Task: estimate the HSE12 result for cadmium zinc sulfide (Cd₂ZnS₃) (space group Cm, no. 8).
Answer: median optical excitation energy 7.457 eV

Q: What does DFT (r2SCAN) give for Cu2ZnGeTe4 (space group I-4)?
A: The median optical excitation energy is 2.208 eV.

Q: What does hybrid DFT (HSE06) give for yttrium scandium oxide (YScO₄) (space group Cm, no. 8)?
A: The median optical excitation energy is 10.54 eV.

Q: What does TPSSh give for Zn₂Y₃InGe₂N₈ (space group C2, no. 5)?
A: The median optical excitation energy is 6.484 eV.

Task: estimate the hybrid DFT (HSE06) result for Ca2Pb4Te3Se3 (space group Pmmm).
Answer: median optical excitation energy 3.612 eV

Task: estimate the HSEsol result for AgCu₂AsS₄ (space group Pmn2₁, no. 31).
Answer: median optical excitation energy 4.958 eV

Q: What does rev-vdW-DF2 give for indium gallium telluride (InGaTe₃) (space group Cmc2₁, no. 36)?
A: The median optical excitation energy is 2.589 eV.

Task: estimate the HSE06+BSE result for Cd₂Ta₂O₇ (cadmium pyrotantalate) (space group C2/m, no. 12).
Answer: median optical excitation energy 7.853 eV

Q: What does hybrid DFT (HSE06) give for CsRbLiSb (space group P21/m)?
A: The median optical excitation energy is 3.361 eV.

Task: estimate the DFT-PBEsol result for argutite (germanium dioxide).
Answer: median optical excitation energy 10.02 eV

Q: What does DFT-PBEsol give for orthorhombic strontium zirconate (space group Pnma, no. 62)?
A: The median optical excitation energy is 8.101 eV.

Q: What does HLE16 give for O1-nickel dioxide?
A: The median optical excitation energy is 2.252 eV.

Q: What does TASK give for WSSe (space group Pnnm, no. 58)?
A: The median optical excitation energy is 4.946 eV.

Q: What does hybrid DFT (HSE06) give for strontium lutetium fluoride (SrLu₂F₈) (space group C2/m, no. 12)?
A: The median optical excitation energy is 15.30 eV.

Task: estimate the DFT (r2SCAN) result for Si-site W (W_Si) in tetragonal silicon disulfide (sublattice concentration 1/8).
Answer: median optical excitation energy 6.219 eV

Q: What does AK13 give for ordered Hf₀.₂₅Zr₀.₇₅O₂ (space group I4̄2m, no. 121)?
A: The median optical excitation energy is 8.553 eV.

Task: estimate the r2SCAN+rVV10 result for Fe2Si8As3P5 (space group P1).
Answer: median optical excitation energy 4.015 eV

Task: estimate the r2SCANh result for ScInW2O8 (space group P-3m1).
Answer: median optical excitation energy 8.707 eV

Task: estimate the DD-r2SCANH result for ordered Zn₀.₅Cd₀.₅SnO₃ (space group R32, no. 155).
Answer: median optical excitation energy 10.98 eV

Q: What does evGW@r2SCAN give for Be₂Si₂NAs₃ (space group C2, no. 5)?
A: The median optical excitation energy is 5.460 eV.

Task: estimate the revTPSS result for ordered Zn₀.₅Cd₀.₅Se (space group Pmn2₁, no. 31).
Answer: median optical excitation energy 4.977 eV

Q: What does DFT-PBEsol give for Be-site Si (Si_Be) in β-beryllium oxide (sublattice concentration 1/16)?
A: The median optical excitation energy is 12.09 eV.

Task: estimate the hybrid DFT (HSE06) result for ordered RbAlSe₀.₅S₁.₅ (space group P1, no. 1).
Answer: median optical excitation energy 8.249 eV and ΔH_mix relative to RbAlS₂ (C2/c) and RbAlSe₂ (C2/c) 1.399 meV/atom

Q: What does DFT (r2SCAN) give for wurtzite silicon carbide?
A: The median optical excitation energy is 7.981 eV.

Task: estimate the HSE06+BSE result for CdHg3O4 (space group Pm).
Answer: median optical excitation energy 4.841 eV

Task: estimate the r2SCAN+rVV10 result for Na₂ZrTeO₆ (space group R3̄, no. 148).
Answer: median optical excitation energy 9.595 eV

Task: estimate the hybrid DFT (HSE06) result for ordered CsNa₀.₅Li₀.₅GeF₆ (space group C2, no. 5).
Answer: median optical excitation energy 16.56 eV

Task: estimate the rev-vdW-DF2 result for Hf2TiPtS8 (space group P2/m).
Answer: median optical excitation energy 2.666 eV

Task: estimate the hybrid DFT (HSE06) result for NaLi2BiO4 (space group Fmmm).
Answer: median optical excitation energy 7.348 eV

Q: What does DFT-PBEsol give for barium strontium tin sulfide (BaSr₃SnS₅) (space group Cm, no. 8)?
A: The median optical excitation energy is 4.467 eV.

Q: What does TASK give for InGaO3 (space group P61)?
A: The median optical excitation energy is 11.31 eV.

Q: What does M06-2X give for Se₈Te₃O (space group C2, no. 5)?
A: The median optical excitation energy is 5.505 eV.